Computed values

r²SCAN gives the tantalum ruthenium phosphide TaRu2P in Pnma an interband imaginary permittivity ε″ at 3 eV of 31 and an interband imaginary permittivity ε″ at 5 eV of 12.
r²SCAN gives Ni3Zn7 in C2/m an interband imaginary permittivity ε″ at 0.5 eV of 56, an interband imaginary permittivity ε″ at 0.75 eV of 23, an interband imaginary permittivity ε″ at 1 eV of 18, an interband imaginary permittivity ε″ at 1.25 eV of 12, an interband imaginary permittivity ε″ at 1.5 eV of 9.6 and an interband imaginary permittivity ε″ at 2 eV of 9.5.
r²SCAN predicts that Hf8C3P2N3 in P-3m1 has an interband imaginary permittivity ε″ at 0.5 eV of 79, an interband imaginary permittivity ε″ at 0.75 eV of 48, an interband imaginary permittivity ε″ at 1 eV of 31, an interband imaginary permittivity ε″ at 1.25 eV of 26, an interband imaginary permittivity ε″ at 1.5 eV of 25 and an interband imaginary permittivity ε″ at 2 eV of 21.
r²SCAN predicts that Pd4Ag3Ga in I4/mmm has an interband imaginary permittivity ε″ at 3 eV of 9.1 and an interband imaginary permittivity ε″ at 5 eV of 4.9.